DFT results

* fluorinated (-111)-oriented slab of monoclinic ZrO2 with 18.0 × 10¹⁴ fluorine atoms per cm², reaction ZrH* + F* + SiH4(g) → ZrH2* + SiH3F(g) at a top Zr atom (originally bonded to 6 F; already out on the surface, 6.4 Å from its lattice site), in a rebuilt form of the surface, 1.33 nm² cell: RPBE//r²SCAN+rVV10 (remark: not checked against measurements; includes a rearrangement of the surface; the surface has many rebuilt forms, and lower ones may exist; the surface is metastable, as it has a lower form) ΔE_rxn for the ligand-uptake step 0.41 eV
* (-111) crystal plane of beta-phase ZrF4, as a surface, reaction Zr(C2H5)3* + F* + C2H6(g) → Zr(C2H5)4* + HF(g) at a top Zr atom (originally bonded to 6 F), 1.80 nm² cell: r²SCAN+rVV10 (remark: not checked against measurements) ΔE_rxn for the ligand-uptake step 2.79 eV